Computed values

## a-InGaZnO4 (6.9 OH/nm²), O atom (bonded to Mo; accepting an H bond from O) of intact adsorbed MoO2Cl2, adsorption density 0.86 nm⁻²
PBEsol ΔSCF on r²SCAN+rVV10 geometries results
remark: not checked against measurements; one small patch, and a learned potential made the glass; the surface is metastable, as it has a lower form; partly dissociated, with a bond stretched by over 18%; at best metastable, as a reacted form is lower; a bond of the surface opens
core-level O 1s binding-energy shift (relative to O bonded to Mo in gaseous MoO2Cl2): -2.82 eV